Crystal	Symmetry	Case	Method	Remark	EA [eV]
AgCoCl3	Cmc21	ultrathin sheet, 1-layer	HSE06+D3	not the ground state	4.15
InBr3	C2/m	ultrathin sheet, 1-layer	PBEsol+D3(BJ)	-	4.29